With DFT (LDA), we obtain for a TaNb2W3(110) slab (space group P4/mmm, tetragonal) (t_film = 6.8 Å) (remark: doubtful: it includes the strain energy of another functional's geometry) a surface energy γ of 3.43 J m⁻². With DFT-HSE06, we obtain for a Ru3CuAl2(11-20) slab (space group P-3m1, trigonal) (t_film = 4.2 Å) (remark: doubtful: it includes the strain energy of another functional's geometry) a surface energy γ of 2.23 J m⁻². With DFT-PBEsol, we obtain for the (100) surface of Ni4Cu3 (space group I4/mmm) (3.7 Å film) a surface energy γ of 2.37 J m⁻². Calculations on a La2BiTe(001) slab (space group I4_1/amd, tetragonal) (t_film = 9.7 Å) with DFT-r2SCAN yield a surface energy γ of 0.47 J m⁻². With DFT-r2SCAN, we obtain for a WPd3(100) slab (space group I4/mmm, tetragonal) (t_film = 7.7 Å) a surface energy γ of 2.23 J m⁻². Calculations on a Sr2AgBi(110) slab (space group Fm-3m, cubic) (t_film = 8.4 Å) with DFT-PBEsol yield a surface energy γ of 0.56 J m⁻². With vdW-DF-cx, we obtain for a Ti2Pt3(001) slab (space group Cmcm, orthorhombic) (t_film = 9.2 Å) (remark: doubtful: it includes the strain energy of another functional's geometry) a surface energy γ of 2.08 J m⁻². With DFT-r2SCAN, we obtain for the (100) surface of Cd5S4Te (space group I-4m2) (8.5 Å film) a surface energy γ of 0.38 J m⁻². With MS-PBEl, we obtain for a TaWMo4(100) slab (space group Cmmm, orthorhombic) (t_film = 4.5 Å) (remark: doubtful: it includes the strain energy of another functional's geometry) a surface energy γ of 3.00 J m⁻². Calculations on the (100) surface plane of NiBi (nickel bismuthide) (space group Cmcm, orthorhombic) (t_film = 9.2 Å) with DFT-r2SCAN yield a surface energy γ of 0.73 J m⁻². With DFT-r2SCAN, we obtain for a Ta2Nb2C3(11-20) slab (space group R-3m, rhombohedral) (t_film = 7.8 Å) a surface energy γ of 3.44 J m⁻². Calculations on an Au3Ag2Sn2(100) slab (space group C2/m, monoclinic) (t_film = 9.9 Å) with DFT-r2SCAN (remark: doubtful: it includes the strain energy of another functional's geometry) yield a surface energy γ of 0.51 J m⁻². With DFT-PBEsol, we obtain for a CrIr5(010) slab (space group Cmmm, orthorhombic) (t_film = 5.7 Å) a surface energy γ of 3.09 J m⁻². With vdW-DF-cx, we obtain for a HfPtZn(100) slab (space group Cmcm, orthorhombic) (t_film = 8.6 Å) (remark: doubtful: it includes the strain energy of another functional's geometry) a surface energy γ of 2.42 J m⁻². Calculations on the (0001) surface plane of Ir (iridium) (space group P6_3/mmc, hexagonal) (t_film = 4.4 Å) with DFT-r2SCAN yield a surface energy γ of 2.48 J m⁻². With DFT-r2SCAN, we obtain for a CaZnAs(010) slab (space group C2/m, monoclinic) (t_film = 4.2 Å) a surface energy γ of 0.71 J m⁻².